| crystal | system | theory | remark | result |
|---|---|---|---|---|
| initially bare Ru(10-10), after adsorbing 2.2 I per nm² | 0.92 nm² cell | r2SCAN+rVV10 | r2SCAN+rVV10's magnetism here may be an artefact | mean Bader charge per added iodine atom bonded to 2 Ru -0.23 e; mean length of the I-Ru bonds formed by added I with Ru coordination number 2 2.668 Å |
| initially bare rutile TiO2(110), after adsorbing 7.8 HBr per nm² | 1.15 nm² cell | r2SCAN+rVV10 | a rebuilt layer, which a real surface needn't reach; sensitive to the slab's thickness | mean Bader charge per added bromine atom bonded to 1 Ti -0.50 e |
| Cl-capped Ge(100)-(2×1) dimer surface, one Cl per dimer atom, after F substitution of 4.7 Cl per square nanometre | surface area of 1.28 nm² per cell | r2SCAN+rVV10 | - | mean Bader charge per added fluorine atom bonded to 1 Ge -0.69 e; mean length of the F-Ge bonds formed by added F with Ge coordination number 1 1.735 Å |
| Si(111)-(2×2) adatom/rest-atom model + 7.8 HBr/nm² (adsorbed on the bare surface) | surface area of 1.53 nm² per cell | r2SCAN+rVV10 | a rebuilt layer, which a real surface needn't reach | mean Bader charge per added bromine atom bonded to 1 Si -0.68 e; mean length of the Br-Si bonds formed by added Br with Si coordination number 1 2.222 Å |
| (001) surface of hydroxylated monoclinic ZrO2, 7.5 bridging OH groups per nm², following adsorption of 1.9 HCl per nm² | surface area of 1.07 nm² per cell | r2SCAN+rVV10 | - | mean Bader charge per added chlorine atom bonded to 1 Zr -0.74 e; mean length of the Cl-Zr bonds formed by added Cl with Zr coordination number 1 2.600 Å |
| HBr-treated bixbyite Y2O3(111) (bare before treatment, 6.2 HBr/nm² adsorbed) | surface area of 1.94 nm² per cell | r2SCAN+rVV10 | a rebuilt layer, which a real surface needn't reach | mean Bader charge per added hydrogen atom bonded to 1 O 0.60 e; mean length of the H-O bonds formed by added H with O coordination number 1 0.972 Å |
| SrO-terminated, hydroxylated and reconstructed tetragonal SrTiO3(001) surface with two-Sr-bridging OH and lattice OH, after uptake of 0.8 HCl per nm² | surface area of 1.21 nm² per cell | r2SCAN+rVV10 | a rebuilt layer, which a real surface needn't reach | mean Bader charge per added hydrogen atom bonded to 1 O 0.64 e; mean length of the H-O bonds formed by added H with O coordination number 1 1.001 Å |
| diamond(111), with one H on each top C atom, after replacing 9.1 H per nm² by Cl | surface area of 0.88 nm² per cell | r2SCAN+rVV10 | - | mean Bader charge per added chlorine atom bonded to 1 C -0.25 e; mean length of the Cl-C bonds formed by added Cl with C coordination number 1 1.840 Å |
| GaN(0001) with every outermost Ga singly capped (NH2:NH3 = 3:1), after adsorptive uptake of 5.7 HCl nm⁻² | surface area of 1.05 nm² per cell | r2SCAN+rVV10 | a rebuilt layer, which a real surface needn't reach; the polar slab has an unscreened field | mean Bader charge per added hydrogen atom bonded to 1 N 0.39 e; mean length of the H-N bonds formed by added H with N coordination number 1 1.022 Å |
| previously adsorbate-free (001) face of monoclinic-phase WO3 in which 3.7 oxygen atoms per nm² have been exchanged for sulfur | surface area of 1.08 nm² per cell | r2SCAN+rVV10 | - | mean Bader charge per added sulfur atom bonded to 1 W -0.51 e; mean length of the S-W bonds formed by added S with W coordination number 1 2.121 Å |
| N adsorbed on clean Rh(100), coverage 7.0 nm⁻² | surface area of 1.15 nm² per cell | r2SCAN+rVV10 | its electronic state is in doubt; r2SCAN+rVV10's magnetism here may be an artefact | mean Bader charge per added nitrogen atom bonded to 4 Rh -0.86 e; mean length of the N-Rh bonds formed by added N with Rh coordination number 4 2.008 Å |
| (010)-oriented α-phase MoO3 (initially adsorbate-free) with 2 Cl substituted per O removed, at 5.4 O removed per nm² | surface area of 1.29 nm² per cell | r2SCAN+rVV10 | a rebuilt layer, which a real surface needn't reach; the slab may be too thin | mean Bader charge per added chlorine atom bonded to 1 Mo -0.44 e; mean length of the Cl-Mo bonds formed by added Cl with Mo coordination number 1 2.293 Å |